Simulation summary

compound; space group; case; theory; volume [Å³ per atom]
AsIn2Se; P-3m1, trigonal; ISPIN = 1; r2SCAN+rVV10; 29
Ba2Cs2O3; R-3m, rhombohedral; -; DFT (r2SCAN); 26